Simulation summary

When H<sub>2</sub> on an a-SiO<sub>2</sub> surface with an OH density of 4.1 nm⁻² (associative (non-dissociative) adsorption at 0.69 nm⁻²) is calculated with rev-vdW-DF2//r²SCAN+rVV10 (remark: the same calculation in r2SCAN+rVV10 missed its lab check; one small patch, and a learned potential made the glass; the surface is metastable, as it has a lower form), the adsorption energy (negative if bound) is -0.12 eV.
We ran HSE06-D3//r²SCAN+rVV10 on XeF<sub>2</sub> on Si(111) terminated by one H atom per surface Si atom (associative (non-dissociative) adsorption at 0.87 nm⁻²) (remark: not checked against measurements; at best metastable, as a reacted form is lower in r2SCAN+rVV10) and found that its adsorption energy (negative if bound) is -0.25 eV.